r2SCAN+rVV10 predicts that the band of the bend of OH bonded to Hf and Si (mixed with the Si-O stretch of O bonded to Hf and Si; 2 modes per cell) at the reacting site after the step O-HfI3* + NH3 → O-HfI2(NH2)* + HI (earlier: HfI4 binds at O-H and loses I as HI) on alpha-cristobalite SiO2 (101) surface carrying 4.9 × 10¹⁴ single silanols/cm² (1.6 nm² supercell) (remark: the product may have lower forms) has a share of the named motion in the band of 43 %. r2SCAN+rVV10 predicts that the band of the rock of CH3 bonded to Si (the highest in wavenumber of 3 such; one mode per cell) at the reacting site after the step SiMe3(NMe2) → SiMe3* + NMe2* on pristine β-Si3N4(0001) (1.5 nm² supercell) (remark: the product may have lower forms) has a share of the named motion in the band of 75 %.